When Al(110) on a Rb2S(110) substrate, coincidence cell 3 is calculated with r2SCAN+rVV10, the shortest nearest-neighbor distance across the interface is 2.22 Å and the interfacial dipole is 2.65 eV. We ran r2SCAN+rVV10 on CuAl2(211) on a LaN(100) substrate (remark: this method failed a lab check: work of separation) and found that its work of separation W_sep is 1.75 J m⁻². We ran r2SCAN+rVV10 with HSE06 band edges on Sb(0001) on ZrO2(001) (baddeleyite structure) and found that its electron injection barrier is 1.53 eV. We ran r2SCAN+rVV10 on Ga(010) on top of KCl(001) (rock salt structure) (remark: this method failed a lab check: a work of adhesion's change between two substrates) and found that its work of separation W_sep is 0.200 J m⁻², its metal–substrate work of adhesion Wa (not exceeding 2σ_metal) is 0.204 J m⁻² and its contact angle (CA) is 148 °.